Computed values

* Cd3Hg2SeTe4 (Imm2, orthorhombic): vdW-DF3-opt2 (remark: doubtful: it includes the strain energy of another functional's geometry) energy of formation -0.27 eV/atom
* CsBr3 (R-3m), Se substituting for Br (2-fold site), 1 in 24: r2SCAN+rVV10 net spin moment of the cell 1 μB, largest spin moment on one atom 0.499 μB
* Cu2Al (I41/amd), (001) surface, 16.7 Å film: r2SCAN+D3(BJ)-ATM computed band gap 0.00 eV
* Co2CuTa (Fm-3m, cubic), scandium on the tantalum site, 1 out of 8: PBEsol lattice constant a 5.779 Å, mean distance from the doped site to its 8 nearest neighbours 2.538 Å, change in volume per atom 0.361 %
* TiMo3S6Se2 (Pm), neutral Ti-on-Mo antisite (site 3 of 3), 24-atom cell: HSE06+D3(BJ) density of states within about 0.4 eV of the Fermi level 0.367 states/eV per atom
* TaPtS2Se2 (P3m1), Nb substituting for Ta, 1 in 4: r2SCAN+rVV10 lattice constant a 3.529 Å, lattice constant c 11.65 Å, mean distance from the doped site to its 6 nearest neighbours 2.566 Å, change in volume per atom 0.000 %
* Al3Ga2RuSc3 (P31m, trigonal), neutral missing aluminum atom, 27 atoms per supercell: HSE06 density of states within about 0.4 eV of the Fermi level 0.435 states/eV per atom
* Co5Cu2Ni (Pmm2, orthorhombic), neutral missing cobalt atom (next to 8 Co and 4 Cu), 32-atom cell, μ_i = μ_i(pure element): r²SCAN defect formation energy 1.43 eV
* GeS6SiSr2 (Fm-3m, cubic): MS2 density of states within about 0.4 eV of the Fermi level 0.473 states/eV per atom
* InAlBP3 (Imm2), (010) surface, 5.5 Å film: LDA (remark: doubtful: it includes the strain energy of another functional's geometry) surface energy 1.06 J/m2
* Au2CuSn3 (P6_322, hexagonal), (11-20) face, d_slab = 11.1 Å: HISS density of states within about 0.2 eV of the Fermi level 0.367 states/eV per atom
* GeHfIr (Pnma, orthorhombic), neutral missing iridium atom, 24 atoms per supercell: r²SCAN density of states within about 0.4 eV of the Fermi level 0.484 states/eV per atom
* Br6Cs2Ge (Fm-3m, cubic): r²SCAN volume 35.3 Å³/atom
* Ga2Ge3N8Zn3 (P-4, tetragonal), phosphorus on the nitrogen site (next to 1 Ga, 2 Ge and 1 Zn), 1 out of 16: PBEsol (remark: doubtful: the cell isn't fully relaxed) substitution energy 1.96 eV
* MgO4W (C2/c, monoclinic), atomically thin sheet, 2L: r2SCAN+D3(BJ) electron affinity 4.46 eV
* B8FeMo6V (Cm, monoclinic): r²SCAN (remark: doubtful: it includes the strain energy of another functional's geometry) energy of formation -0.49 eV/atom